Computed values

NbCu₄ (I4/m, #87) by LDA → heat of formation 0.1 eV atom⁻¹
Pd₇In (I4/mmm, #139), +3% uniaxial strain along [100], other dimensions held by vdW-DF-C09 → near-Fermi-level density of states (DOS, window half-width ≈ 0.2 eV) 1.323 states/eV per atom
HfZrS₂Te₂ (P3̄m1, #164), +1.5% biaxial strain in the (0001) plane by r²SCAN → near-Fermi-level density of states (DOS, window half-width ≈ 0.2 eV) 0.272 states/eV per atom
BaRhCoP₂ (I4̄m2, #119) by LDA → near-Fermi-level density of states (DOS, window half-width ≈ 0.2 eV) 0.770 states/eV per atom